Simulation summary

According to r²SCAN shifted to the HSE06 gap, AlRbF₄ [P4/mbm] has a refractive index for 589 nm light polarised normal to the c axis of 1.42 and a RI at 589 nm (along c) of 1.41.
According to r²SCAN+rVV10 shifted to the HSE06 gap, ScTlNa₂Br₆ [R3] has a refractive index for 589 nm light polarised normal to the c axis of 1.95 and a RI at 589 nm (along c) of 1.94.
At the r²SCAN shifted to the HSE06 gap level, HfRhLi₄O₆ [C2] shows a principal index of refraction at λ = 589 nm with vibration direction 25° from c of 1.63, a real part of the refractive index at 589 nm with the electric field 38° off the b axis of 1.93 and an index of refraction at 44° to the a-axis for a wavelength of 589 nm of 2.76.
At the r²SCAN+U shifted to the HSE06 gap level, UTl₂Br₄F₂ [C2/m] shows a principal index of refraction at λ = 589 nm with vibration direction 43° from c of 1.88, a real part of the refractive index for E ∥ b at 589 nm of 2.00 and an index of refraction at 37° to the a-axis for a wavelength of 589 nm of 2.01.